First-principles data

r2SCAN+rVV10 gives YBiOS2 [P4/nmm, no. 129] (absolute temperature 600 K) a cubic-to-harmonic force ratio in percent at classical thermal displacements of 25, a percent 4-phonon contribution to τ⁻¹ of heat-carrying phonons of 12 and a percentage of κ_lat carried by phonon coherences of 13.

r²SCAN predicts that KNaEuTaO5 [P4/nmm, no. 129] (absolute temperature 300 K) has a cubic-to-harmonic force ratio in percent at classical thermal displacements of 16, a percent 4-phonon contribution to τ⁻¹ of heat-carrying phonons of 11 and a percentage of κ_lat carried by phonon coherences of 10.